Calculated properties

compound, space group, case, theory, D(E) averaged from about 0.4 eV below to about 0.4 eV above E_F [states/eV per atom], Hill-averaged shear modulus G_H [GPa], aggregate Young's modulus Y (VRH) [GPa], elastic constant C11 [GPa], elastic constant C12 [GPa], elastic constant C13 [GPa]
Ta₆Pd₇, R3̄m, with the lattice vectors of Ta₆Ni₇, DFT-r2SCAN, 0.762, 156.3, 422.5, 771.4, 366.3, 317.9